Simulation summary

DFT-HSE06 predicts that the Si_Al–H_i center in θ-alumina (C2/m) (charge +1, spin 1/2, on the Al site with 4 O at a mean 1.77 Å, about C1 symmetry, nucleus: Al with 6 O at 1.86 to 1.99 Å, 4.0 Å from the atom with the most spin) (remark: this charge is never the stable one; the isotropic part lacks core polarization) has a principal ²⁷Al hyperfine value (smallest in size) of 17.5 MHz, a principal ²⁷Al hyperfine value (middle in size) of 17.6 MHz and a principal ²⁷Al hyperfine value (largest in size) of 22.3 MHz.
DFT-r2SCAN gives the bound P–vacancy pair, with the vacancy on the Si site, in rhodium silicide (Pnma) (remark: not checked against measurements; the lowest interstitial has a host atom off its site, which may take a high barrier to reach; in the undisturbed crystal it would dissolve less, bind to vacancies more strongly and perhaps move faster) a log10 of the vacancies per host atom needed to trap half of the P (100 °C) of -72.6, a log10 of the vacancies per host atom needed to trap half of the P (400 °C) of -40.1 and a log10 of the vacancies per host atom needed to trap half of the P (800 °C) of -25.1.
HSE06-D3(BJ)//r2SCAN+rVV10 predicts that the reaction O-H* + O-SiH2(NEt2)* → (O)2SiH2* + HNEt2 (later ligand exchange; following O-H* + SiH2(NEt2)2 → O-SiH2(NEt2)* + HNEt2; the grafted Si is bonded to one O of the surface) on Si(100)-(2×1) with one Si–OH and one Si–H on every dimer (same-side OH ordering along the row) (slab area 1.18 nm² per cell) (remark: r2SCAN+rVV10 missed its lab check on barriers; may be largely strain) has an activation barrier of 0.87 eV and a reverse barrier (from the adsorbed products) of 0.99 eV.
DFT-HSE06 gives Rh_In in ZB indium phosphide (energetically preferred configuration in each charge state) (remark: the spin is unsure) a relaxation volume (charge 0) of -16.3 Å³, a slope of the formation energy with tensile biaxial strain in the (001) plane (charge 0, minimum over orientations) of -2 meV/%, a slope of the formation energy with tensile biaxial strain in the (001) plane (charge 0, maximum over orientations) of 100 meV/%, a slope of the formation energy with tensile strain under uniaxial stress along [110] (charge 0, minimum over orientations) of -1 meV/% and a slope of the formation energy with tensile strain under uniaxial stress along [110] (charge 0, maximum over orientations) of 49 meV/%.
PBEsol on r2SCAN geometries predicts that Sb_C in tantalum hemicarbide (P-3m1) (chemical potentials bounded by the elemental phases or spontaneous vacancy formation, competing compounds not considered) (remark: not checked against measurements) has a solution energy (Ta-rich, Sb from bulk Sb) of 6.62 eV and a solution energy (C-rich, Sb from bulk Sb) of 8.62 eV.
DFT-r2SCAN gives interstitial Cl in amorphous In-Ga oxide (In:Ga = 1:5) (charge -1, as a chloride ion, with Cl bonded to In at 2.52 Å, Ga at 2.66 Å) (remark: a learned potential made the glass) a highest harmonic wavenumber of the defect's atoms, with the host held of 269 cm-1 and a Bader charge of that Cl of -0.68 e.
HSE06 on r2SCAN geometries gives an O atom (bonded to 1 In and 2 Zn; 3.41 Å from the defect) at interstitial H (charge -1; as a hydroxyl; nearest metals Zn at 2.6 Å, Zn at 2.6 Å, Zn at 2.6 Å, Ga at 2.7 Å and Zn at 2.7 Å) in amorphous InGaZnO_x (In/Ga/Zn molar ratio 1/3/6) (remark: such values missed their lab check; a learned potential made the glass; metals trap two of the electrons, and in HSE06 such forms are almost never as stable as charge +1; includes a lasting rearrangement of the glass) a quadrupole coupling C_Q of ¹⁷O of -1.98 MHz.
ωB97M-V//r2SCAN+rVV10 predicts that the reaction O-ZnMe* + H2O → O-Zn(OH)* + CH4 (co-reactant's ligand exchange; following O-H* + ZnMe2 → O-ZnMe* + CH4; the grafted Zn is bonded to one O and one OH of the surface) on OH-covered wurtzite ZnO(0001) with 5.6 bridging OH groups per nm² (periodic surface cell, 1.08 nm²) (remark: r2SCAN+rVV10 missed its lab check on barriers; a lower path may exist; the barrier may be largely the molecule's release from another site; the polar slab has an unscreened field) has an activation barrier (from the adsorbed state) of 1.43 eV, a transition-state energy (relative to the separated reactants) of 0.33 eV and a reverse barrier (from the adsorbed products) of 1.30 eV.
ωB97M-V/C-PCM//B3LYP-D4 predicts that the oxidation of the Si–Ge bond in the SiGe cluster model SiH2(GeH3)-GeH3 by HO2⁻ in water (with 4 extra water molecules treated explicitly, 1 mol L⁻¹ etchant, oxidation via a multistep mechanism) (remark: this method missed its lab check; the change with temperature is unreliable; ωB97M-V's barriers for Ge and SiGe are far above those from measured etch rates) has a log10 of the Eyring rate per bond in s⁻¹ (80 °C, 1 mol/L of etchant) of 5.7.
PBEsol + Landauer transport predicts that magnesium substituted for silicon at the (011) twin boundary in MnP-structured NiSi (solute coverage 1.51 atoms/nm²) (remark: the same calculation in r2SCAN missed its lab check on pure metals' clean boundaries; the solute hardly binds there; the solute's site lies off the boundary plane; may not be converged) has a specific resistance added to the clean boundary's of 0.36 fΩ m², a specific resistance of 2.14 fΩ m², a mean electron reflection probability of 55.0 % and a Landauer conductance per area of 0.2566 ×10¹⁵ S/m².
HSE06 ΔSCF gives an O atom (bonded to 1 Al at 1.74 Å and 2 Hf at 2.09 to 2.35 Å; 3.0 Å from the defect's centre; 0.2 Å into the amorphous HfO2 from the interface) at an O vacancy with added H (charge +1; 0.5 Å into the amorphous HfO2 from the interface) in a stack of amorphous HfO2 film on amorphous Al2O3 (remark: atoms' shifts narrowly missed their lab check; one small model of the interface; includes a wider rearrangement of the stack; atoms move off their sites) a core-level O 1s binding-energy shift (relative to the mean line inside the amorphous HfO2 without the defect) of -0.11 eV.
r2SCAN+rVV10 with HSE06 band edges gives interstitial P in Ge4SeS3 (P-1) (an ordered alloy, in the growth that favours it most, with chemical potentials relative to the elements of -0.09 eV for P) (remark: a lower state may be missing; not checked against measurements) a formation energy with Fermi level at valence band top (charge +3) of 1.43 eV, a formation energy with Fermi level at valence band top (charge +2) of 1.57 eV, a formation energy with Fermi level at valence band top (charge +1) of 1.66 eV, a formation energy with Fermi level at valence band top (charge 0) of 1.94 eV, a formation energy with Fermi level at valence band top (charge -1) of 2.04 eV and a formation energy with Fermi level in mid gap of 1.23 eV.
r2SCAN on HSE06 geometries predicts that the S_O–O_i center in α-quartz silica (charge +1, spin 1/2, about C1 symmetry, nucleus: O with 2 Si at 1.61 to 1.62 Å, 3.2 Å from the atom with the most spin) (remark: in a test radical the isotropic part was over 25% off the all-electron value) has an isotropic ¹⁷O hyperfine coupling a of -8.81 MHz and an axial ¹⁷O hyperfine coupling b (A∥ = a + 2b) of -2.43 MHz.
r2SCAN+rVV10 gives the antipolar Pbca phase of HfO2 with Al and P substituted on 9.38% and 9.38% of the cation sites, respectively (fully relaxed Hf26Al3P3O64 supercell, one special quasi-random structure) a mean Bader charge of Al of 2.59 e, a mean Bader charge of Hf of 2.72 e, a mean Bader charge of P of 3.82 e and a mean Bader charge of O of -1.41 e.
r2SCAN+rVV10 predicts that Mg/Nb co-substituted ZrO2 (monoclinic, P21/c) with cation fractions of 6.25% and 12.5%, respectively (fully relaxed Zr26Nb4Mg2O64 supercell, one special quasi-random structure) has a mean Born effective charge of Nb of 6.16 e, a mean Born effective charge of Zr of 5.33 e, a mean Born effective charge of Mg of 2.43 e and a mean Born effective charge of O of -2.63 e.
HSE06 + transition-state theory with a kT/h prefactor gives an As3≡Ga• dangling bond near the HfO2/GaAs(110) interface (1.0 Å into the GaAs from interface 1, the upper (110) face of GaAs against HfO2, total charge +1, reaction: Ga-H + H on an anion → bare Ga + H2) (remark: one path at one site in one model; not checked against measurements) a log10 of the zero-point-corrected reverse rate per second (at 125 °C) of 9.1 and a log10 of the zero-point-corrected reverse rate per second (at 400 °C) of 10.9.